compound, symmetry, functional, r2SCAN gap with the coupling [eV]
Tl3La2AcS6, C2/m, r2SCAN with spin–orbit coupling, 2.29
GeAsSe, "Pnna, orthorhombic", r2SCAN with spin–orbit coupling, 1.80
ScRbGeCl6, "P312, trigonal", r2SCAN with spin–orbit coupling, 3.39
C7H9NO3, P212121, r2SCAN with spin–orbit coupling, 2.70